Relaxed structures from a DFT study of SiH2I2 adsorbed on bare Pd(111)

They can include metastable forms and reference structures, such as a clean host or a free molecule. Learned potentials proposed many of the starting structures, and made any amorphous part.

A slab (H2I2Pd64Si), relaxed in r2SCAN+rVV10 with the first 32 atoms held:
69
Lattice="11.0037 0 0 -5.5019 9.5295 0 0 0 28" pbc="T T F"
Pd 0 1.589 5
Pd 2.751 1.589 5
Pd 5.503 1.589 5
Pd 8.254 1.589 5
Pd -1.375 3.971 5
Pd 1.375 3.971 5
Pd 4.127 3.971 5
Pd 6.878 3.971 5
Pd -2.751 6.354 5
Pd 0 6.354 5
Pd 2.751 6.354 5
Pd 5.503 6.354 5
Pd -4.127 8.736 5
Pd -1.375 8.736 5
Pd 1.375 8.736 5
Pd 4.127 8.736 5
Pd 1.375 0.794 7.246
Pd 4.127 0.794 7.246
Pd 6.878 0.794 7.246
Pd 9.629 0.794 7.246
Pd 0 3.177 7.246
Pd 2.751 3.177 7.246
Pd 5.503 3.177 7.246
Pd 8.254 3.177 7.246
Pd -1.375 5.559 7.246
Pd 1.375 5.559 7.246
Pd 4.127 5.559 7.246
Pd 6.878 5.559 7.246
Pd -2.751 7.942 7.246
Pd 0 7.942 7.246
Pd 2.751 7.942 7.246
Pd 5.503 7.942 7.246
Pd 2.755 0.002 9.476
Pd -1.375 2.384 9.483
Pd 1.381 2.386 9.48
Pd 4.142 2.381 9.493
Pd 6.879 2.379 9.494
Pd 0.007 4.749 9.501
Pd -2.743 4.766 9.487
Pd 2.752 4.765 9.489
Pd 5.506 4.752 9.49
Pd -4.111 7.14 9.491
Pd -1.375 7.141 9.494
Pd 4.126 7.139 9.485
Pd 1.39 7.151 9.507
Pd 0.007 9.524 9.496
Pd 2.749 9.527 9.499
Pd 5.503 9.523 9.465
Pd 0.009 1.556 11.724
Pd 2.735 1.575 11.734
Pd 6.848 3.961 11.748
Pd 5.51 6.38 11.724
Pd 4.161 8.735 11.736
Pd -4.14 8.751 11.738
Pd 5.483 1.586 11.783
Pd 8.299 1.585 11.762
Pd -1.345 3.937 11.768
Pd 1.36 3.932 11.783
Pd 4.153 3.945 11.757
Pd 0.01 6.294 11.764
Pd -2.752 6.39 11.808
Pd 2.778 6.382 11.795
Pd -1.452 8.787 11.765
Pd 1.423 8.747 11.851
H 6.917 0.874 12.6
Si -0.094 7.914 13.302
I 2.802 4.71 13.902
I 8.228 4.692 13.887
H -0.116 7.891 14.795

A slab (H2I2Pd64Si), relaxed in r2SCAN+rVV10 with the first 32 atoms held:
69
Lattice="11.0037 0 0 -5.5019 9.5295 0 0 0 28" pbc="T T F"
Pd 0 1.589 5
Pd 2.751 1.589 5
Pd 5.503 1.589 5
Pd 8.254 1.589 5
Pd -1.375 3.971 5
Pd 1.375 3.971 5
Pd 4.127 3.971 5
Pd 6.878 3.971 5
Pd -2.751 6.354 5
Pd 0 6.354 5
Pd 2.751 6.354 5
Pd 5.503 6.354 5
Pd -4.127 8.736 5
Pd -1.375 8.736 5
Pd 1.375 8.736 5
Pd 4.127 8.736 5
Pd 1.375 0.794 7.246
Pd 4.127 0.794 7.246
Pd 6.878 0.794 7.246
Pd 9.629 0.794 7.246
Pd 0 3.177 7.246
Pd 2.751 3.177 7.246
Pd 5.503 3.177 7.246
Pd 8.254 3.177 7.246
Pd -1.375 5.559 7.246
Pd 1.375 5.559 7.246
Pd 4.127 5.559 7.246
Pd 6.878 5.559 7.246
Pd -2.751 7.942 7.246
Pd 0 7.942 7.246
Pd 2.751 7.942 7.246
Pd 5.503 7.942 7.246
Pd 0 0.003 9.476
Pd 2.759 -0.001 9.506
Pd 8.252 0.002 9.483
Pd -1.375 2.396 9.495
Pd 1.367 2.376 9.489
Pd 4.13 2.381 9.473
Pd 6.89 2.375 9.506
Pd -2.749 4.771 9.489
Pd -0.006 4.762 9.496
Pd 2.751 4.767 9.468
Pd 5.508 4.758 9.475
Pd 1.378 7.143 9.486
Pd -4.12 7.15 9.488
Pd -1.379 7.158 9.504
Pd 4.129 7.155 9.49
Pd -0.005 9.525 9.499
Pd 2.746 1.637 11.743
Pd 5.477 1.612 11.745
Pd 1.403 3.988 11.736
Pd 4.103 3.976 11.732
Pd 5.484 6.335 11.728
Pd 4.13 8.648 11.743
Pd -4.161 8.756 11.744
Pd 0.061 1.637 11.751
Pd 8.206 1.601 11.757
Pd -1.351 3.984 11.79
Pd 6.813 3.958 11.756
Pd 0.016 6.307 11.775
Pd 2.756 6.318 11.756
Pd -2.768 6.396 11.767
Pd -1.463 8.816 11.822
Pd 1.424 8.757 11.771
Si 0.033 7.937 13.326
H -1.533 8.899 13.442
I 9.714 0.72 13.83
I 8.13 4.802 13.886
H 0.164 7.827 14.804

A slab (H2I2Pd64Si), relaxed in r2SCAN+rVV10 with the first 32 atoms held:
69
Lattice="11.0037 0 0 -5.5019 9.5295 0 0 0 28" pbc="T T F"
Pd 0 1.589 5
Pd 2.751 1.589 5
Pd 5.503 1.589 5
Pd 8.254 1.589 5
Pd -1.375 3.971 5
Pd 1.375 3.971 5
Pd 4.127 3.971 5
Pd 6.878 3.971 5
Pd -2.751 6.354 5
Pd 0 6.354 5
Pd 2.751 6.354 5
Pd 5.503 6.354 5
Pd -4.127 8.736 5
Pd -1.375 8.736 5
Pd 1.375 8.736 5
Pd 4.127 8.736 5
Pd 1.375 0.794 7.246
Pd 4.127 0.794 7.246
Pd 6.878 0.794 7.246
Pd 9.629 0.794 7.246
Pd 0 3.177 7.246
Pd 2.751 3.177 7.246
Pd 5.503 3.177 7.246
Pd 8.254 3.177 7.246
Pd -1.375 5.559 7.246
Pd 1.375 5.559 7.246
Pd 4.127 5.559 7.246
Pd 6.878 5.559 7.246
Pd -2.751 7.942 7.246
Pd 0 7.942 7.246
Pd 2.751 7.942 7.246
Pd 5.503 7.942 7.246
Pd 2.756 0.008 9.498
Pd 10.996 0.004 9.467
Pd 1.379 2.384 9.464
Pd 4.143 2.376 9.506
Pd 6.871 2.39 9.491
Pd 9.614 2.385 9.499
Pd -2.745 4.773 9.49
Pd -0.005 4.753 9.478
Pd 2.751 4.771 9.469
Pd 5.508 4.764 9.485
Pd 4.129 7.147 9.473
Pd -4.118 7.154 9.488
Pd -1.379 7.16 9.49
Pd 1.38 7.171 9.505
Pd -0.001 9.527 9.519
Pd 2.734 9.526 9.494
Pd 0.02 1.599 11.732
Pd 2.7 1.644 11.749
Pd 8.32 1.617 11.724
Pd 1.4 3.967 11.736
Pd 4.094 4.01 11.74
Pd 0.024 6.263 11.715
Pd 5.473 6.387 11.73
Pd 4.136 8.734 11.733
Pd -4.187 8.778 11.74
Pd 5.444 1.665 11.773
Pd -1.331 3.968 11.788
Pd 6.836 4 11.764
Pd 2.775 6.338 11.753
Pd -2.773 6.41 11.767
Pd -1.489 8.827 11.795
Pd 1.405 8.698 11.887
Si -0.137 7.789 13.328
H -1.64 8.786 13.421
I 6.958 0.984 13.928
I -2.738 4.842 13.902
H -0.07 7.594 14.8

A slab (H2I2Pd64Si), relaxed in r2SCAN+rVV10 with the first 32 atoms held:
69
Lattice="11.0037 0 0 -5.5019 9.5295 0 0 0 28" pbc="T T F"
Pd 0 1.589 5
Pd 2.751 1.589 5
Pd 5.503 1.589 5
Pd 8.254 1.589 5
Pd -1.375 3.971 5
Pd 1.375 3.971 5
Pd 4.127 3.971 5
Pd 6.878 3.971 5
Pd -2.751 6.354 5
Pd 0 6.354 5
Pd 2.751 6.354 5
Pd 5.503 6.354 5
Pd -4.127 8.736 5
Pd -1.375 8.736 5
Pd 1.375 8.736 5
Pd 4.127 8.736 5
Pd 1.375 0.794 7.246
Pd 4.127 0.794 7.246
Pd 6.878 0.794 7.246
Pd 9.629 0.794 7.246
Pd 0 3.177 7.246
Pd 2.751 3.177 7.246
Pd 5.503 3.177 7.246
Pd 8.254 3.177 7.246
Pd -1.375 5.559 7.246
Pd 1.375 5.559 7.246
Pd 4.127 5.559 7.246
Pd 6.878 5.559 7.246
Pd -2.751 7.942 7.246
Pd 0 7.942 7.246
Pd 2.751 7.942 7.246
Pd 5.503 7.942 7.246
Pd 2.76 0 9.499
Pd -1.368 2.372 9.478
Pd 1.377 2.372 9.49
Pd 4.12 2.365 9.486
Pd 6.878 2.376 9.461
Pd -2.743 4.767 9.498
Pd 0.008 4.767 9.497
Pd 2.753 4.764 9.487
Pd 5.506 4.754 9.473
Pd -4.115 7.137 9.49
Pd -1.373 7.13 9.511
Pd 1.375 7.14 9.492
Pd 4.133 7.13 9.48
Pd 0.01 9.516 9.492
Pd 2.748 9.516 9.478
Pd 5.502 9.525 9.488
Pd 5.514 1.598 11.727
Pd 8.246 1.578 11.723
Pd -1.382 3.918 11.729
Pd 6.868 3.913 11.733
Pd 1.387 3.984 11.745
Pd 4.161 3.955 11.723
Pd 5.504 6.327 11.739
Pd 4.125 8.719 11.727
Pd -0.046 1.545 11.782
Pd 2.78 1.574 11.805
Pd -2.763 6.226 11.82
Pd -0.004 6.333 11.798
Pd 2.806 6.324 11.756
Pd -4.19 8.737 11.764
Pd -1.326 8.763 11.775
Pd 1.378 8.78 11.776
Si -2.763 7.961 13.314
H -2.818 6.126 13.441
I 1.315 2.42 13.896
I 1.509 7.188 13.893
H -2.755 8.163 14.788

A slab (H2I2Pd64Si), relaxed in r2SCAN+rVV10 with the first 32 atoms held:
69
Lattice="11.0037 0 0 -5.5019 9.5295 0 0 0 28" pbc="T T F"
Pd 0 1.589 5
Pd 2.751 1.589 5
Pd 5.503 1.589 5
Pd 8.254 1.589 5
Pd -1.375 3.971 5
Pd 1.375 3.971 5
Pd 4.127 3.971 5
Pd 6.878 3.971 5
Pd -2.751 6.354 5
Pd 0 6.354 5
Pd 2.751 6.354 5
Pd 5.503 6.354 5
Pd -4.127 8.736 5
Pd -1.375 8.736 5
Pd 1.375 8.736 5
Pd 4.127 8.736 5
Pd 1.375 0.794 7.246
Pd 4.127 0.794 7.246
Pd 6.878 0.794 7.246
Pd 9.629 0.794 7.246
Pd 0 3.177 7.246
Pd 2.751 3.177 7.246
Pd 5.503 3.177 7.246
Pd 8.254 3.177 7.246
Pd -1.375 5.559 7.246
Pd 1.375 5.559 7.246
Pd 4.127 5.559 7.246
Pd 6.878 5.559 7.246
Pd -2.751 7.942 7.246
Pd 0 7.942 7.246
Pd 2.751 7.942 7.246
Pd 5.503 7.942 7.246
Pd 1.375 2.369 9.475
Pd 4.131 2.377 9.466
Pd 6.889 2.366 9.49
Pd 9.633 2.37 9.486
Pd -2.743 4.76 9.488
Pd 0.004 4.766 9.498
Pd 2.755 4.765 9.497
Pd 5.507 4.756 9.475
Pd -1.37 7.14 9.492
Pd 1.381 7.127 9.51
Pd 4.122 7.138 9.49
Pd 6.876 7.131 9.482
Pd -5.492 9.524 9.491
Pd -2.74 9.516 9.481
Pd -0.002 9.518 9.491
Pd 2.75 9.527 9.496
Pd 2.766 1.579 11.73
Pd 5.493 1.595 11.737
Pd 1.391 3.919 11.729
Pd 4.143 3.919 11.738
Pd -1.388 3.979 11.743
Pd 6.842 3.95 11.729
Pd 5.504 6.327 11.747
Pd -4.117 8.714 11.733
Pd 0.053 1.55 11.77
Pd 8.223 1.566 11.803
Pd 2.761 6.229 11.819
Pd -2.808 6.316 11.755
Pd 0.002 6.333 11.791
Pd 4.192 8.74 11.767
Pd -1.374 8.779 11.779
Pd 1.325 8.757 11.765
Si 2.757 7.964 13.311
H 2.809 6.115 13.435
I -1.307 2.409 13.884
I -1.498 7.175 13.894
H 2.735 8.154 14.787

A slab (H2I2Pd64Si), relaxed in r2SCAN+rVV10 with the first 32 atoms held:
69
Lattice="11.0037 0 0 -5.5019 9.5295 0 0 0 28" pbc="T T F"
Pd 0 1.589 5
Pd 2.751 1.589 5
Pd 5.503 1.589 5
Pd 8.254 1.589 5
Pd -1.375 3.971 5
Pd 1.375 3.971 5
Pd 4.127 3.971 5
Pd 6.878 3.971 5
Pd -2.751 6.354 5
Pd 0 6.354 5
Pd 2.751 6.354 5
Pd 5.503 6.354 5
Pd -4.127 8.736 5
Pd -1.375 8.736 5
Pd 1.375 8.736 5
Pd 4.127 8.736 5
Pd 1.375 0.794 7.246
Pd 4.127 0.794 7.246
Pd 6.878 0.794 7.246
Pd 9.629 0.794 7.246
Pd 0 3.177 7.246
Pd 2.751 3.177 7.246
Pd 5.503 3.177 7.246
Pd 8.254 3.177 7.246
Pd -1.375 5.559 7.246
Pd 1.375 5.559 7.246
Pd 4.127 5.559 7.246
Pd 6.878 5.559 7.246
Pd -2.751 7.942 7.246
Pd 0 7.942 7.246
Pd 2.751 7.942 7.246
Pd 5.503 7.942 7.246
Pd 0.014 -0.001 9.491
Pd 2.753 0.007 9.492
Pd 8.251 0.004 9.467
Pd -1.374 2.384 9.504
Pd 1.373 2.381 9.506
Pd 4.122 2.384 9.488
Pd 6.881 2.382 9.473
Pd -2.737 4.778 9.526
Pd 0.004 4.758 9.504
Pd 2.75 4.765 9.491
Pd 5.501 4.756 9.479
Pd -4.122 7.144 9.483
Pd -1.376 7.148 9.493
Pd 1.379 7.147 9.479
Pd 4.126 7.146 9.471
Pd -0.014 9.521 9.496
Pd 5.522 1.609 11.734
Pd 6.847 3.956 11.736
Pd 5.487 6.343 11.73
Pd 2.764 6.383 11.743
Pd 4.097 8.729 11.716
Pd -4.205 8.771 11.738
Pd 1.399 8.755 11.73
Pd -0.023 1.572 11.795
Pd 2.755 1.57 11.781
Pd 8.208 1.569 11.777
Pd 1.42 3.961 11.797
Pd 4.154 3.99 11.771
Pd -2.778 6.302 11.778
Pd 0.008 6.433 11.754
Pd -1.318 8.793 11.767
Pd -1.423 3.946 11.861
H 9.56 2.263 12.635
H 2.849 3.137 12.624
Si 0.036 4.855 13.321
I -2.797 8.025 13.833
I 0.055 4.883 15.743

A slab (H2I2Pd64Si), relaxed in r2SCAN+rVV10 with the first 32 atoms held:
69
Lattice="11.0037 0 0 -5.5019 9.5295 0 0 0 28" pbc="T T F"
Pd 0 1.589 5
Pd 2.751 1.589 5
Pd 5.503 1.589 5
Pd 8.254 1.589 5
Pd -1.375 3.971 5
Pd 1.375 3.971 5
Pd 4.127 3.971 5
Pd 6.878 3.971 5
Pd -2.751 6.354 5
Pd 0 6.354 5
Pd 2.751 6.354 5
Pd 5.503 6.354 5
Pd -4.127 8.736 5
Pd -1.375 8.736 5
Pd 1.375 8.736 5
Pd 4.127 8.736 5
Pd 1.375 0.794 7.246
Pd 4.127 0.794 7.246
Pd 6.878 0.794 7.246
Pd 9.629 0.794 7.246
Pd 0 3.177 7.246
Pd 2.751 3.177 7.246
Pd 5.503 3.177 7.246
Pd 8.254 3.177 7.246
Pd -1.375 5.559 7.246
Pd 1.375 5.559 7.246
Pd 4.127 5.559 7.246
Pd 6.878 5.559 7.246
Pd -2.751 7.942 7.246
Pd 0 7.942 7.246
Pd 2.751 7.942 7.246
Pd 5.503 7.942 7.246
Pd 2.755 0.003 9.483
Pd 8.25 0.005 9.47
Pd -1.372 2.381 9.489
Pd 1.377 2.391 9.499
Pd 4.128 2.382 9.476
Pd 6.883 2.385 9.484
Pd -2.747 4.782 9.52
Pd 0.001 4.758 9.507
Pd 2.752 4.763 9.502
Pd 5.506 4.754 9.482
Pd -4.123 7.144 9.484
Pd -1.373 7.145 9.493
Pd 1.382 7.142 9.488
Pd 4.124 7.142 9.48
Pd -5.488 9.524 9.489
Pd -0.011 9.517 9.494
Pd -0.01 1.579 11.741
Pd 2.756 1.582 11.739
Pd 5.502 1.594 11.731
Pd 5.493 6.343 11.726
Pd 1.399 8.743 11.729
Pd 4.099 8.734 11.724
Pd -4.206 8.774 11.741
Pd 8.238 1.54 11.767
Pd -1.421 3.921 11.803
Pd 1.419 3.932 11.846
Pd 4.153 3.942 11.772
Pd 6.831 3.968 11.775
Pd -2.774 6.316 11.78
Pd 0.004 6.42 11.77
Pd 2.763 6.38 11.795
Pd -1.318 8.784 11.769
H 8.144 3.091 12.611
H 2.892 4.807 12.612
Si -0.04 4.807 13.317
I -2.802 8.041 13.839
I -0.037 4.872 15.739

A slab (H2I2Pd64Si), relaxed in r2SCAN+rVV10 with the first 32 atoms held:
69
Lattice="11.0037 0 0 -5.5019 9.5295 0 0 0 28" pbc="T T F"
Pd 0 1.589 5
Pd 2.751 1.589 5
Pd 5.503 1.589 5
Pd 8.254 1.589 5
Pd -1.375 3.971 5
Pd 1.375 3.971 5
Pd 4.127 3.971 5
Pd 6.878 3.971 5
Pd -2.751 6.354 5
Pd 0 6.354 5
Pd 2.751 6.354 5
Pd 5.503 6.354 5
Pd -4.127 8.736 5
Pd -1.375 8.736 5
Pd 1.375 8.736 5
Pd 4.127 8.736 5
Pd 1.375 0.794 7.246
Pd 4.127 0.794 7.246
Pd 6.878 0.794 7.246
Pd 9.629 0.794 7.246
Pd 0 3.177 7.246
Pd 2.751 3.177 7.246
Pd 5.503 3.177 7.246
Pd 8.254 3.177 7.246
Pd -1.375 5.559 7.246
Pd 1.375 5.559 7.246
Pd 4.127 5.559 7.246
Pd 6.878 5.559 7.246
Pd -2.751 7.942 7.246
Pd 0 7.942 7.246
Pd 2.751 7.942 7.246
Pd 5.503 7.942 7.246
Pd 2.759 0.014 9.498
Pd -1.377 2.383 9.466
Pd 1.377 2.387 9.484
Pd 4.136 2.387 9.482
Pd 6.88 2.381 9.471
Pd -2.742 4.781 9.489
Pd 0.026 4.756 9.505
Pd 2.756 4.767 9.49
Pd 5.492 4.76 9.494
Pd -4.123 7.145 9.478
Pd -1.373 7.147 9.487
Pd 4.131 7.149 9.483
Pd 1.379 7.157 9.503
Pd -5.489 9.521 9.49
Pd -0.007 9.518 9.526
Pd 2.745 9.527 9.488
Pd 2.75 1.542 11.737
Pd -0.029 1.606 11.73
Pd 5.512 1.634 11.742
Pd 8.27 1.628 11.738
Pd -1.389 3.946 11.734
Pd 6.893 3.96 11.726
Pd 5.516 6.372 11.742
Pd -4.205 8.763 11.743
Pd 4.121 8.764 11.739
Pd 1.328 3.999 11.778
Pd 4.196 4.017 11.767
Pd -2.764 6.277 11.762
Pd -0.06 6.332 11.767
Pd 2.817 6.347 11.765
Pd -1.35 8.757 11.782
Pd 1.395 8.845 11.818
Si 1.379 7.12 13.304
H 1.468 9.043 13.408
I 2.806 3.14 13.849
I -2.866 7.892 13.849
H 1.355 6.968 14.785

A slab (H2I2Pd64Si), relaxed in r2SCAN+rVV10 with the first 32 atoms held:
69
Lattice="11.0037 0 0 -5.5019 9.5295 0 0 0 28" pbc="T T F"
Pd 0 1.589 5
Pd 2.751 1.589 5
Pd 5.503 1.589 5
Pd 8.254 1.589 5
Pd -1.375 3.971 5
Pd 1.375 3.971 5
Pd 4.127 3.971 5
Pd 6.878 3.971 5
Pd -2.751 6.354 5
Pd 0 6.354 5
Pd 2.751 6.354 5
Pd 5.503 6.354 5
Pd -4.127 8.736 5
Pd -1.375 8.736 5
Pd 1.375 8.736 5
Pd 4.127 8.736 5
Pd 1.375 0.794 7.246
Pd 4.127 0.794 7.246
Pd 6.878 0.794 7.246
Pd 9.629 0.794 7.246
Pd 0 3.177 7.246
Pd 2.751 3.177 7.246
Pd 5.503 3.177 7.246
Pd 8.254 3.177 7.246
Pd -1.375 5.559 7.246
Pd 1.375 5.559 7.246
Pd 4.127 5.559 7.246
Pd 6.878 5.559 7.246
Pd -2.751 7.942 7.246
Pd 0 7.942 7.246
Pd 2.751 7.942 7.246
Pd 5.503 7.942 7.246
Pd -1.37 2.388 9.479
Pd 1.383 2.381 9.469
Pd 4.134 2.389 9.486
Pd 6.881 2.387 9.483
Pd -2.743 4.768 9.489
Pd 0.003 4.754 9.492
Pd 2.753 4.766 9.495
Pd 5.507 4.759 9.497
Pd -4.121 7.141 9.493
Pd -1.376 7.148 9.5
Pd 1.383 7.148 9.501
Pd 4.132 7.145 9.495
Pd -2.741 9.526 9.477
Pd 0.005 9.528 9.507
Pd 2.745 9.522 9.498
Pd 5.502 9.526 9.469
Pd 0.018 1.57 11.726
Pd 2.744 1.591 11.725
Pd 8.274 1.58 11.72
Pd 1.38 3.933 11.746
Pd -4.128 8.755 11.732
Pd 4.15 8.767 11.745
Pd 5.499 1.617 11.768
Pd -1.341 3.932 11.774
Pd 4.112 3.94 11.777
Pd 6.853 3.943 11.757
Pd -0.046 6.317 11.756
Pd 2.794 6.338 11.794
Pd -2.763 6.404 11.78
Pd 5.521 6.384 11.771
Pd -1.403 8.754 11.793
Pd 1.391 8.788 11.864
H 5.4 0.103 12.628
H 4.21 5.512 12.616
Si 1.343 7.076 13.328
I 8.251 4.744 13.872
I 1.239 7.015 15.747

A slab (H2I2Pd64Si), relaxed in r2SCAN+rVV10 with the first 32 atoms held:
69
Lattice="11.0037 0 0 -5.5019 9.5295 0 0 0 28" pbc="T T F"
Pd 0 1.589 5
Pd 2.751 1.589 5
Pd 5.503 1.589 5
Pd 8.254 1.589 5
Pd -1.375 3.971 5
Pd 1.375 3.971 5
Pd 4.127 3.971 5
Pd 6.878 3.971 5
Pd -2.751 6.354 5
Pd 0 6.354 5
Pd 2.751 6.354 5
Pd 5.503 6.354 5
Pd -4.127 8.736 5
Pd -1.375 8.736 5
Pd 1.375 8.736 5
Pd 4.127 8.736 5
Pd 1.375 0.794 7.246
Pd 4.127 0.794 7.246
Pd 6.878 0.794 7.246
Pd 9.629 0.794 7.246
Pd 0 3.177 7.246
Pd 2.751 3.177 7.246
Pd 5.503 3.177 7.246
Pd 8.254 3.177 7.246
Pd -1.375 5.559 7.246
Pd 1.375 5.559 7.246
Pd 4.127 5.559 7.246
Pd 6.878 5.559 7.246
Pd -2.751 7.942 7.246
Pd 0 7.942 7.246
Pd 2.751 7.942 7.246
Pd 5.503 7.942 7.246
Pd 0.007 0.002 9.463
Pd 2.765 0.004 9.487
Pd -1.368 2.384 9.472
Pd 1.391 2.392 9.496
Pd 4.139 2.392 9.493
Pd 6.88 2.385 9.479
Pd -2.739 4.766 9.475
Pd 0.016 4.763 9.495
Pd 2.758 4.776 9.505
Pd 5.504 4.766 9.485
Pd -4.12 7.146 9.467
Pd 4.127 7.141 9.501
Pd -1.367 7.155 9.492
Pd 1.396 7.154 9.512
Pd 0.008 9.528 9.493
Pd 2.753 9.523 9.492
Pd 0.003 1.576 11.728
Pd 8.295 1.618 11.724
Pd -1.373 3.966 11.749
Pd 6.911 3.998 11.732
Pd -2.76 6.345 11.736
Pd 5.557 6.368 11.737
Pd -4.122 8.736 11.726
Pd 4.18 8.774 11.733
Pd 2.755 1.555 11.762
Pd 5.551 1.654 11.752
Pd 1.362 3.92 11.83
Pd 4.178 3.989 11.774
Pd -0.065 6.378 11.761
Pd 2.862 6.42 11.829
Pd -1.406 8.712 11.784
Pd 1.415 8.762 11.791
H 2.83 3.122 12.581
Si 1.323 5.604 13.326
H 2.94 6.439 13.454
I 5.447 0.101 13.886
I 0.948 5.45 15.722

A slab (H2I2Pd64Si), relaxed in r2SCAN+rVV10 with the first 32 atoms held:
69
Lattice="11.0037 0 0 -5.5019 9.5295 0 0 0 28" pbc="T T F"
Pd 0 1.589 5
Pd 2.751 1.589 5
Pd 5.503 1.589 5
Pd 8.254 1.589 5
Pd -1.375 3.971 5
Pd 1.375 3.971 5
Pd 4.127 3.971 5
Pd 6.878 3.971 5
Pd -2.751 6.354 5
Pd 0 6.354 5
Pd 2.751 6.354 5
Pd 5.503 6.354 5
Pd -4.127 8.736 5
Pd -1.375 8.736 5
Pd 1.375 8.736 5
Pd 4.127 8.736 5
Pd 1.375 0.794 7.246
Pd 4.127 0.794 7.246
Pd 6.878 0.794 7.246
Pd 9.629 0.794 7.246
Pd 0 3.177 7.246
Pd 2.751 3.177 7.246
Pd 5.503 3.177 7.246
Pd 8.254 3.177 7.246
Pd -1.375 5.559 7.246
Pd 1.375 5.559 7.246
Pd 4.127 5.559 7.246
Pd 6.878 5.559 7.246
Pd -2.751 7.942 7.246
Pd 0 7.942 7.246
Pd 2.751 7.942 7.246
Pd 5.503 7.942 7.246
Pd 2.757 0.01 9.49
Pd 5.502 -0.001 9.485
Pd -1.377 2.388 9.488
Pd 1.367 2.374 9.496
Pd 4.133 2.383 9.477
Pd 6.893 2.37 9.496
Pd -2.74 4.764 9.488
Pd 0.025 4.752 9.522
Pd 2.755 4.763 9.488
Pd 5.493 4.758 9.489
Pd -4.116 7.136 9.477
Pd -1.37 7.142 9.493
Pd 1.373 7.142 9.5
Pd 4.131 7.163 9.504
Pd -5.498 9.523 9.482
Pd 2.757 9.527 9.488
Pd 2.767 1.508 11.745
Pd 0.049 1.608 11.733
Pd 5.48 1.597 11.749
Pd 6.87 3.988 11.733
Pd 5.533 6.351 11.745
Pd -4.118 8.698 11.736
Pd -1.386 8.729 11.746
Pd 8.187 1.631 11.755
Pd -1.398 3.953 11.783
Pd 1.357 3.989 11.776
Pd 4.195 4.005 11.762
Pd -0.049 6.345 11.815
Pd 2.802 6.321 11.772
Pd -2.785 6.369 11.78
Pd 4.137 8.679 11.774
Pd 1.356 8.802 11.764
H -1.472 5.51 12.63
Si 1.412 7.183 13.303
I 9.632 0.854 13.838
I 2.835 3.108 13.852
H 1.452 7.185 14.796

A slab (H2I2Pd64Si), relaxed in rev-vdW-DF2 with the first 32 atoms held:
69
Lattice="11.0752 0 0 -5.5376 9.5914 0 0 0 28.182" pbc="T T F"
Pd 0 1.599 5.033
Pd 2.769 1.599 5.033
Pd 5.539 1.599 5.033
Pd 8.308 1.599 5.033
Pd -1.384 3.997 5.033
Pd 1.384 3.997 5.033
Pd 4.154 3.997 5.033
Pd 6.923 3.997 5.033
Pd -2.769 6.395 5.033
Pd 0 6.395 5.033
Pd 2.769 6.395 5.033
Pd 5.539 6.395 5.033
Pd -4.154 8.793 5.033
Pd -1.384 8.793 5.033
Pd 1.384 8.793 5.033
Pd 4.154 8.793 5.033
Pd 1.384 0.799 7.293
Pd 4.154 0.799 7.293
Pd 6.923 0.799 7.293
Pd 9.692 0.799 7.293
Pd 0 3.198 7.293
Pd 2.769 3.198 7.293
Pd 5.539 3.198 7.293
Pd 8.308 3.198 7.293
Pd -1.384 5.595 7.293
Pd 1.384 5.595 7.293
Pd 4.154 5.595 7.293
Pd 6.923 5.595 7.293
Pd -2.769 7.994 7.293
Pd 0 7.994 7.293
Pd 2.769 7.994 7.293
Pd 5.539 7.994 7.293
Pd 5.538 0 9.544
Pd 8.312 -0.001 9.548
Pd -1.386 2.404 9.548
Pd 4.158 2.4 9.538
Pd -2.759 4.797 9.547
Pd 2.772 4.794 9.548
Pd -4.144 7.185 9.537
Pd -5.535 9.587 9.543
Pd 2.774 0.011 9.55
Pd 1.376 2.391 9.556
Pd 6.937 2.388 9.556
Pd 0.024 4.785 9.579
Pd 5.528 4.791 9.55
Pd -1.38 7.191 9.553
Pd 1.382 7.19 9.558
Pd 4.157 7.21 9.563
Pd 2.783 1.523 11.82
Pd 0.046 1.619 11.808
Pd 5.519 1.61 11.818
Pd 8.245 1.643 11.829
Pd 1.367 4.014 11.847
Pd 4.219 4.031 11.837
Pd 6.915 4.014 11.806
Pd 2.821 6.363 11.841
Pd 5.568 6.395 11.818
Pd 4.163 8.74 11.849
Pd -4.144 8.758 11.807
Pd -1.393 8.79 11.818
Pd 1.367 8.861 11.834
Pd -1.407 3.981 11.851
Pd -2.803 6.411 11.851
Pd -0.049 6.386 11.883
H -1.469 5.552 12.713
Si 1.421 7.229 13.386
I 9.696 0.856 13.928
I 2.852 3.132 13.94
H 1.46 7.226 14.89
